Simulation summary

Calculations on the Li_Ga-Zn_Ga associate in GaN (charge -1, spin 1, about Cs symmetry, nucleus: Ga with 4 N at 1.90 to 1.95 Å, 1.95 Å from the atom with the most spin, mean of 2 alike) with hybrid DFT (HSE06) yield an e²qQ/h for ⁶⁹Ga of 18.1 MHz, a η_EFG of 0.65, a Voronoi spin population of the atom of -0.006 electrons, a Ns↑ − Ns↓ in the atom's PAW sphere of -0.006 electrons, an atomic p spin population ρp (PAW sphere) of -0.011 electrons and a d-orbital spin population in the atom's PAW sphere of 0.009 electrons. Calculations on the Ti_Ga defect in β-Ga₂O₃ (charge 0, spin 1/2, on the Ga site with 6 O at a mean 2.00 Å, about Cs symmetry, nucleus: Ga with 4 O at 1.82 to 1.86 Å, 3.32 Å from the atom with the most spin, mean of 2 alike) with DD-PBE0 on HSE06 geometries yield an e²qQ/h for ⁶⁹Ga of 14.7 MHz and a Voronoi spin population of the atom of 0.003 electrons.